An O atom (bonded to 2 In and 1 Ga; 3.94 Å from the defect) at an O vacancy (charge 0; the missing O was bonded to 2 In and 1 Zn; nearest metals In at 1.8 Å, In at 1.8 Å, Zn at 2.9 Å, Zn at 3.4 Å and Ga at 3.6 Å) in amorphous InGaZnO₄ was studied in HSE06 on r²SCAN geometries (remark: such values missed their lab check; a learned potential made the glass), where its quadrupole coupling C_Q of ¹⁷O equals 5.52 MHz.
An O atom (bonded to 3 In and 1 Zn at 2.03 to 2.27 Å) in amorphous In-Ga-Zn-O (In:Ga:Zn = 2:1:1) (defect-free, quenched sample 6) was studied in HSE06 on r²SCAN geometries (remark: such values missed their lab check; a learned potential made the glass), where its quadrupole coupling C_Q of ¹⁷O equals -3.56 MHz.
Within r²SCAN with semicore states, an O atom (bonded to 2 In, 1 Ga and 1 Zn at 1.82 to 2.45 Å) in amorphous In-Ga-Zn oxide (In:Ga:Zn = 5:1:6) (defect-free, quenched sample 4) (remark: such values missed their lab check; a learned potential made the glass) is found to have a quadrupole coupling C_Q of ¹⁷O of 4.05 MHz.
Within r²SCAN, an O atom (bonded to 2 In and 1 Ga; 3.99 Å from the defect) at interstitial H (charge +1; as a hydroxyl; nearest metals In at 2.5 Å, Ga at 2.6 Å, In at 2.7 Å, In at 2.7 Å and In at 2.8 Å) in amorphous In-Ga-Zn-O (In:Ga:Zn = 3:1:1) (remark: such values missed their lab check; a learned potential made the glass) is found to have a quadrupole coupling C_Q of ¹⁷O of 3.06 MHz and a field-gradient asymmetry η of 0.32.